RbUCuS3 (Cmcm) by HSE06 → largest spin moment on one atom 1.864 μB
VOCl (Pmmn) by LDA+U → largest spin moment on one atom 1.855 μB [experimental value: ordered moment = 1.48 μB (orthorhombic, for V, 4 K)]